In2Au3PdCa2 in P3m1, no. 156, neutral Ca monovacancy (14-fold site), simulation box of 32 atoms by WC => density of states within about 0.4 eV of the Fermi level 0.435 states/eV per atom
WNb2Se2Te4 in P3m1, no. 156, neutral Nb monovacancy (site 2 of 2), supercell size: 36 atoms, reference: pure elements by rVV10 => defect formation energy 1.86 eV